DFT results

rock salt magnesium selenide in #225
functional: DFT-HSE06
electronic permittivity: 5.89
refractive index: 2.43
birefringence: 0.000
reflectance below the gap: 0.173
electronic polarisability: 6.06 Å³ per formula unit
experiment: electronic permittivity 5.9 (rock salt), refractive index 2.44 (rock salt, at 589 nm)

Ca3AsBr3 in Pm-3m
functional: r²SCAN+rVV10
theoretical band gap: 1.95 eV